Calculated properties

Task: estimate the MEAM (force field) result for orthorhombic CrMnFeNi<sub>5</sub> (Immm).
Answer: v<sub>t</sub> (polycrystal) 2.857 km/s and Debye temperature from elastic constants 424.1 K

Q: What does PBEsol give for MgCd2Zn2S5 (Imm2)?
A: The v<sub>t</sub> (polycrystal) is 2.349 km/s and the Debye temperature from elastic constants is 280.8 K.

Task: estimate the PET-MAD-S 1.6 (machine-learned potential) result for monoclinic Pd<sub>6</sub>Cu<sub>6</sub>In<sub>2</sub>Sn (C2/m).
Answer: v<sub>t</sub> (polycrystal) 1.689 km/s and Debye temperature from elastic constants 231.9 K

Task: estimate the PET-OMat-S (machine-learned potential) result for orthorhombic Sr<sub>3</sub>CaPd<sub>4</sub>Ag<sub>4</sub> (Pmm2).
Answer: v<sub>t</sub> (polycrystal) 1.887 km/s and Debye temperature from elastic constants 224.4 K

Task: estimate the PET-OMat-S (machine-learned potential) result for monoclinic ordered Cd0.4Zn0.6Te0.2S0.2Se0.6 (Pm).
Answer: v<sub>t</sub> (polycrystal) 2.005 km/s and Debye temperature from elastic constants 224.1 K

Task: estimate the PET-MAD-S 1.6+D3(BJ) (machine-learned potential) result for tetragonal Cd<sub>2</sub>PbGeP<sub>4</sub> (I-4).
Answer: v<sub>t</sub> (polycrystal) 2.308 km/s and Debye temperature from elastic constants 265.5 K

Q: What does MACE-MPA-0 (machine-learned potential) give for orthorhombic Zr<sub>4</sub>Zn<sub>2</sub>ON (Amm2)?
A: The v<sub>t</sub> (polycrystal) is 3.244 km/s and the Debye temperature from elastic constants is 429.8 K.

Q: What does PBEsol give for cubic Y<sub>6</sub>PbGeC<sub>2</sub> (Fm-3m)?
A: The v<sub>t</sub> (polycrystal) is 3.230 km/s and the Debye temperature from elastic constants is 377.4 K.

Task: estimate the PET-OMat-S (machine-learned potential) result for Cu2AlGaSe2Te2 (C2).
Answer: v<sub>t</sub> (polycrystal) 2.164 km/s and Debye temperature from elastic constants 245.5 K

Q: What does PBEsol give for monoclinic MgCdSSe (Cm)?
A: The v<sub>t</sub> (polycrystal) is 1.971 km/s and the Debye temperature from elastic constants is 225.2 K.

Task: estimate the PET-OMAD-S (machine-learned potential) result for CaLa3Pt2Si2 (Pm).
Answer: v<sub>t</sub> (polycrystal) 1.741 km/s and Debye temperature from elastic constants 200.3 K

Q: What does MACE-MPA-0 (machine-learned potential) give for Fe12Ir2AlSn (P2/m)?
A: The v<sub>t</sub> (polycrystal) is 2.576 km/s and the Debye temperature from elastic constants is 366.9 K.